Simulation summary

Si(100)-(2×1), with one OH and one H on each dimer, and every OH on the same side of the row, reaction O-H* + HfCl4 → O-HfCl3* + HCl (first ligand exchange), 1.18 nm² cell; transition-state theory on r2SCAN+rVV10 (remark: this method missed its lab check on barriers); log10 k_ads→TS (k in s⁻¹) at 100 °C: 4.8; log10 k_ads→TS (k in s⁻¹) at 200 °C: 6.5; log10 k_ads→TS (k in s⁻¹) at 300 °C: 7.6; log10 k_ads→TS (k in s⁻¹) at 400 °C: 8.4
a-SiO2 with 4.1 OH/nm², reaction O-H* + (O)2SiCl2* → (O)3SiCl* + HCl (later ligand exchange; following O-H* + SiCl4 → O-SiCl3* + HCl and then O-H* + O-SiCl3* → (O)2SiCl2* + HCl; the grafted Si is bonded to two O of the surface), 1.45 nm² cell; transition-state theory on HSE06-D3(BJ)//r2SCAN+rVV10 (remark: r2SCAN+rVV10 missed its lab check on barriers; a higher saddle may lie on the way; may be largely strain; one patch of a glass that a learned potential made); decadic logarithm of the kinetic constant for passing over the barrier, k in s⁻¹, at 100 °C: -14.3; decadic logarithm of the kinetic constant for passing over the barrier, k in s⁻¹, at 200 °C: -8.7; decadic logarithm of the kinetic constant for passing over the barrier, k in s⁻¹, at 300 °C: -5.1; decadic logarithm of the kinetic constant for passing over the barrier, k in s⁻¹, at 400 °C: -2.6
Si(001) 2×1 surface without co-adsorbates, reaction H* + H* → H2(g) (recombinative desorption) at facing atoms of two dimer rows (Ge-H and Ge-H), 2.36 nm² cell; transition-state theory on RPBE//r2SCAN+rVV10 (remark: r2SCAN+rVV10 missed its lab check on barriers; a bare dimer is flat rather than buckled in some state; a state with two lone dangling bonds may have a lower, spin-polarized form); decadic logarithm of the kinetic constant for passing over the barrier, k in s⁻¹, at 400 °C: 1.4; decadic logarithm of the kinetic constant for passing over the barrier, k in s⁻¹, at 600 °C: 4.2; decadic logarithm of the kinetic constant for passing over the barrier, k in s⁻¹, at 800 °C: 6.0; decadic logarithm of the kinetic constant for passing over the barrier, k in s⁻¹, at 1000 °C: 7.2
clean silicon (001) 2×1 surface with one carbon atom just beneath the site, reaction SiH3CH3(g) → SiH2CH3* + H* (dissociative adsorption) at the two atoms of one dimer (bare Si and bare Si), 2.36 nm² cell; transition-state theory on r2SCAN+rVV10 (remark: this method missed its lab check on barriers); log10 k_ads→TS (k in s⁻¹) at 800 °C: 10.6; log10 k_ads→TS (k in s⁻¹) at 1000 °C: 10.8
GaAs(110) clean surface, reaction N (adatom) + As (top layer) → N (top layer) + As (adatom) (an adatom's exchange into the top layer), 1.35 nm² cell; transition-state theory on rev-vdW-DF2//r2SCAN+rVV10 (remark: not checked against measurements); log10[k(400 °C)/s⁻¹], starting from an intermediate: 4.2; log10[k(550 °C)/s⁻¹], starting from an intermediate: 5.7; log10[k(700 °C)/s⁻¹], starting from an intermediate: 6.8
β-Si3N4(10-10) with 4.5 NH2 and 4.5 NH per nm², reaction NH2* + HCOOH → O2CH* + NH3 (surface group's replacement), 1.32 nm² cell; transition-state theory on rev-vdW-DF2//r2SCAN+rVV10 (remark: not checked against measurements; a barrierless path may exist); log10 k_ads→TS (k in s⁻¹) at 400 °C: 4.5